{"compound": "Gd3ZrO5N", "space_group": "Cmc21", "method": "hybrid DFT (HSE06)", "calculated band gap [eV]": 3.03}